Computed values

crystal  symmetry  case  theory  remark  result
orthorhombic RbScGaF7  No. 71  -  SCAN  doubtful: it includes the strain energy of another functional's geometry  energy relative to the Amm2 order -13.28 meV/atom
triclinic C8H8ClNO6  No. 2  at 6 GPa  HSE06+D3  -  lattice constant a 4.549 Å; lattice constant b 7.803 Å; lattice constant c 11.53 Å; density 2.118 g/cm³; mean distance to the nearest neighbour 1.161 Å; shortest distance from H to its first shell of neighbours 0.987 Å
monoclinic CH7N7O4  No. 7  +0.75% biaxial strain in the (001) plane  r2SCAN+D3(BJ)  doubtful  hole mass (harmonic mean over directions) 4.823 m_e
monoclinic YC2  No. 15  -  r2SCAN+SOC  -  density of states within about 0.2 eV of the Fermi level 0.243 states/eV per atom
orthorhombic MnCo3Pd  No. 44  -3.6% biaxial strain in the (010) plane  MACE-MPA-0 (machine-learned potential)  -  energy relative to the unstrained cell 11.03 meV/atom; mean in-plane stress, positive in tension -5.130 GPa
MnO  Cm  at 6 GPa  N12  -  net magnetic moment 0.00 μB/atom
monoclinic VMo2Mn6Si3  No. 12  -  HSE  -  volume 11.4 Å³/atom
U2Mn  P6/mmm  -  GGA-PBEsol  -  density of states within about 0.2 eV of the Fermi level 1.674 states/eV per atom; mean Fermi velocity 2.037 10⁵ m/s; spin polarisation near the Fermi level 10.50 %; shear modulus (Hill average) 117.1 GPa; Young's modulus (Hill average) 290.2 GPa; elastic constant C11 358.6 GPa
tetragonal NiBi2O6  No. 136  spins alternating (001) planes  r²SCAN  -  lattice constant a 4.821 Å; lattice constant c 9.757 Å; density 8.387 g/cm³; mean distance to the nearest neighbour 2.051 Å
hexagonal ZrRhGa  No. 194  -  OFR2  -  density of states within about 0.2 eV of the Fermi level 0.577 states/eV per atom; energy relative to the P-62m structure 68.02 meV/atom
C10H10Au2Cl2N2O2  P-1  -  SCAN+rVV10  doubtful: it includes the strain energy of another functional's geometry  formation energy -0.20 eV/atom
tetragonal WMn2Al  No. 123  -  rMS-RPBEl  -  volume 12.8 Å³/atom
tetragonal GeSe2  No. 92  +1.5% shear strain between [100] and [001]  PET-OMat-S+D3(BJ) (machine-learned potential)  -  energy relative to the unstrained cell 0.476 meV/atom; shear stress 0.386 GPa
MgCu2-type ScNi2  -  -  HSE  -  density of states within about 0.2 eV of the Fermi level 0.451 states/eV per atom
tetragonal KLaZrSnO6  No. 82  -2% biaxial strain in the (110) plane  r²SCAN  -  computed band gap 4.66 eV
Sc2Fe2CoAl  C2/m  -1% biaxial strain in the (100) plane  PBEsol+DMFT  -  largest lasting moment of a d shell in the paramagnet 1.111 μB; largest instantaneous moment of a d shell 2.021 μB; mass enhancement of the quasiparticles 2.317
rhombohedral InAl3BSb5  No. 160  -  PET-MAD-S 1.6 (machine-learned potential)  without LO-TO splitting  highest zone-center phonon frequency 527 cm-1
cubic ordered Zr0.5Ti0.5Ta6W  No. 202  +2% uniaxial strain along [110]  r²SCAN  -  computed band gap 0.00 eV
Ga7N2P5  I-4m2  +1.5% uniaxial strain along [001]  r²SCAN  -  volume 17.5 Å³/atom
cubic CoRu2Sb  No. 225  +2% biaxial strain in the (111) plane  r2SCAN+rVV10  -  computed band gap 0.00 eV
rhombohedral Ba3Sc4O9  No. 148  -  rigid-ion Morse (force field)  -  shear modulus (Hill average) 63.87 GPa; Young's modulus (Hill average) 164.6 GPa; Poisson's ratio (Hill average) 0.289; longitudinal speed of sound in a polycrystal 6.407 km/s; transverse speed of sound in a polycrystal 3.492 km/s; elastic Debye temperature 474.7 K
orthorhombic NbWMo2Rh2  No. 44  -  r2SCAN+rVV10  doubtful: it includes the strain energy of another functional's geometry  formation energy 0.05 eV/atom
tetragonal SrZnO2  No. 123  -  optB88-vdW  -  elastic constant C33 164.5 GPa; elastic constant C44 39.44 GPa; Poisson's ratio (Hill average) 0.265; longitudinal speed of sound in a polycrystal 5.776 km/s; transverse speed of sound in a polycrystal 3.266 km/s; elastic Debye temperature 446.9 K
tetragonal CaScPb6  No. 123  -  GGA-PBEsol  doubtful  density of states within about 0.2 eV of the Fermi level 0.604 states/eV per atom